Compound & Case & Method & Remark & Result \\
\hline
V_O near the interface of amorphous Al2O3 deposited on monolayer MoS2 & 2.1 Å inside amorphous Al2O3 from interface 1, site coordinated by 3 Al, Fermi level at the valence band maximum of single-layer MoS2, relative to O2 molecules & r2SCAN+rVV10 & one site in one model; a nearby site is lower; a lower state of another sort isn't counted; includes a wider rearrangement of the stack; not converged with the cell's size; an unsure charge correction; a lower structure may be missing; not checked against measurements & formation energy of the +2 charge state 3.43 eV \\
Sc on Hf's site near the interface of monoclinic HfO2(001) on amorphous SiO2 & 1.1 Å into the monoclinic HfO2 from interface 2, at a site bonded to 7 O, Fermi level at the VBM of monoclinic HfO2, against hcp Sc and hcp Hf & HISS & one site in one model; a hybrid's energy for a metal is a doubtful reference; not checked against measurements & formation energy of the +1 charge state 1.05 eV; formation energy of the 0 charge state 2.93 eV; formation energy of the -1 charge state 4.65 eV \\
atomic H on the (110) facet of NiAl terminated by both Al and Ni, precovered with 5.3 Al(CH3) per square nanometre & surface cell area 0.94 nm² & r2SCAN+rVV10//rev-vdW-DF2 & the same calculation in rev-vdW-DF2 missed its lab check on clean surfaces & reaction energy of formation from gaseous H2 -0.30 eV; shift in adsorption energy vs. the clean surface (positive if weaker) 0.15 eV \\
SiH2N(C(CH3)(NCH3))(CH3) on the Ni/Si-terminated (010) surface of NiSi (axes b < a < c) & - & RPBE//rev-vdW-DF2 & the same calculation in rev-vdW-DF2 missed its lab check & E_f (vs. CH4(g), NH3(g), SiH4(g), H2(g)) 4.58 eV \\
SiFN(CH3)2 on a tetragonal MoSi2(110) surface terminated by both Mo and Si atoms & - & optB88-vdW//rev-vdW-DF2 & the same calculation in rev-vdW-DF2 missed its lab check & formation energy with gas-phase CH4, NH3, SiH4, HF and H2 molecules as reference -1.12 eV \\
one Si atom replacing C in the vicinity of the SiO2/4H-SiC(1-100) interface & 0.7 Å into the 4H-SiC from interface 1, at a site bonded to 4 Si, Fermi level at the VBM of 4H-SiC, against Si and graphite & r²SCAN & one site in one model; includes a wider rearrangement of the stack; not checked against measurements & formation energy of the +2 charge state 3.07 eV; formation energy of the +1 charge state 3.26 eV \\
CH3CHCH2NCH3 on θ-CuAl2(101), Al/Cu termination & - & RPBE//rev-vdW-DF2 & the same calculation in rev-vdW-DF2 missed its lab check; the surface itself rearranges & formation energy E_f with respect to gaseous CH4, NH3 and H2 4.47 eV \\
interstitial O in amorphous In-Ga-Zn oxide (In:Ga:Zn = 3:2:1) & at a site where it rests at charge 0 as a peroxide ion, with O bonded to Ga at 1.88 Å, In at 2.26 Å, and O bonded to In at 2.10 Å, In at 2.24 Å, Fermi level at the conduction band minimum, against ½O2 & r²SCAN & a learned potential made the glass; not checked against measurements, and a related check on crystals missed; one site in one model & energy required to form the defect in charge state 0 0.68 eV; energy required to form the defect in charge state -2 -0.87 eV \\
Ge vacancy near the SiO2/Ge(001) interface & interface 1, 4.9 Å deep in Ge, site with Ge coordination number 4, μe at the VBM of Ge, Ge as the atomic reservoir & r²SCAN & one site in one model; not converged with the cell's size; not checked against measurements & formation energy of the +1 charge state 3.40 eV; formation energy of the 0 charge state 2.84 eV; formation energy of the -1 charge state 2.75 eV; formation energy of the -2 charge state 2.84 eV; formation energy of the -3 charge state 3.38 eV \\
HCOO adsorbed on a (110) molybdenum surface already carrying 2.3 acetylacetonate groups per square nanometer & 1.75 nm² cell, acac: acetylacetonate & r2SCAN+rVV10//rev-vdW-DF2 & the same calculation in rev-vdW-DF2 missed its lab check on clean surfaces; the layer has a lower arrangement that the search missed & formation energy E_f with respect to gaseous H2O, CH4 and H2 0.19 eV \\
CH2CHCH/RhAl(110) adsorption system (Al/Rh-terminated, 4.0 Al(CH3)/nm² preadsorbed) & surface cell area 1.01 nm² & r2SCAN+rVV10//rev-vdW-DF2 & the same calculation in rev-vdW-DF2 missed its lab check on clean surfaces & reaction energy of formation from gaseous CH4 and gaseous H2 3.64 eV; shift in adsorption energy vs. the clean surface (positive if weaker) 0.19 eV \\
adsorbed cyclo-CH(SiI2)CHCHCHCH on the Si-terminated (210) surface of HfSi (indexed with b < c < a) & - & RPBE//rev-vdW-DF2 & the same calculation in rev-vdW-DF2 missed its lab check & E_f (vs. HI(g), SiH4(g), CH4(g), H2(g)) 4.24 eV \\
a Ga vacancy near the interface of SiO2 on the polar faces of GaN & 3.9 Å into the GaN from interface 2, the N face, (000-1), of GaN against SiO2, at a site bonded to 4 N, Fermi level at the VBM of GaN, against α-Ga & r²SCAN & one site in one model; not converged with the cell's size; an unsure charge correction; not checked against measurements & formation energy of the -3 charge state 11.14 eV \\
adsorbed HCO on Ru(0001) bearing 1.3 preadsorbed 2,4-dimethylpentadienyl (dmpd) groups per nm² & 1.59 nm² cell, dmpd: 2,4-dimethylpentadienyl & rev-vdW-DF2 & this method missed its lab check on clean surfaces; an adsorbed state may be short-lived & formation energy E_f with respect to gaseous CH4, H2O and H2 1.09 eV \\
SiH3SiHSiH3 adsorbed on Ru/Si-terminated CsCl-type RuSi(110) precovered with 3.1 PF3 per nm² & surface cell area 0.97 nm² & RPBE//rev-vdW-DF2 & the same calculation in rev-vdW-DF2 missed its lab check on clean surfaces; an adsorbate has partly split; an adsorbed state may be short-lived & reaction energy of formation from gaseous SiH4 and gaseous H2 -0.12 eV \\
Sc(CH3NCH2)–ScSi(010) adsorption system (scandium/silicon surface termination, Miller indices in the c < a < b setting) & - & rev-vdW-DF2 & this method missed its lab check & formation energy taking Sc(s), CH4(g), NH3(g) and H2(g) as the reference states 1.16 eV \\